SnTiF6 (Fm-3m, no. 225) | optB86b-vdW | hole effective mass (harmonic mean over directions) 0.640 m0
Sn3Si2C3 (Fmm2) | LDA | average DOS within approximately ±0.2 eV of the Fermi level 0.513 states/eV per atom
Pb3SeTe2 (C2/c, no. 15) | PBEsol | mean atomic volume 31.7 Å^3/atom
ScAuAl (P-62m), on the lattice of ScAuIn | r2SCAN | average DOS within approximately ±0.2 eV of the Fermi level 0.291 states/eV per atom
InGeO3 (P-31m, no. 162) | HSE06 | computed minimum direct band gap 3.015 eV | hole effective mass (harmonic mean over directions) 0.800 m0
C7H10O5 (P1, no. 1) | LDA (remark: doubtful) | average electron effective mass 5.20 m0
Ca2Nb2Ni11Pd (I4/mmm) | BEEF-vdW | average DOS within approximately ±0.4 eV of the Fermi level 0.837 states/eV per atom
NaAlAsH (P6_3mc, no. 186) | MACE-MPA-0 (machine-learned potential) | lowest optical phonon frequency at Γ (imaginary shown as negative) 53.84 1/cm